| Compound | Symmetry | Functional | Result |
|---|---|---|---|
| Au5Bi | Cmmm | r2SCAN | electron occupation of the 5d subshell per gold atom 9.7; occupied Au 5d band centre relative to EF -4.31 eV; electron occupation of the 6s subshell per bismuth atom 2.0; occupied Bi 6s band centre relative to EF -11.02 eV; electron occupation of the 6p subshell per bismuth atom 3.3; occupied Bi 6p band centre relative to EF -4.17 eV |
| InRuY | P-62m | r2SCAN | electron occupation of the 5p subshell per indium atom 2.0; occupied In 5p band centre relative to EF -2.69 eV |
| BiMn₂Pd₉ | P4/mmm | r2SCAN | electron occupation of the 6p subshell per bismuth atom 2.9; occupied Bi 6p band centre relative to EF -4.61 eV |
| F₄MnRb | P2₁/c | r2SCAN+U | electron occupation of the 4p subshell per rubidium atom 6.0; mean energy of the filled rubidium 4p states measured from the valence band edge -8.58 eV; electron occupation of the 3d subshell per manganese atom 4.8; mean energy of the filled manganese 3d states measured from the valence band edge -3.58 eV; electron occupation of the 2p subshell per fluorine atom 5.7; mean energy of the filled fluorine 2p states measured from the valence band edge -3.59 eV |